Calculated properties

r2SCAN+SOC gives trigonal Ga6N2PAs3 in P3m1 (remark: doubtful: it includes the strain energy of another functional's geometry) a ΔHf of -0.24 eV per atom.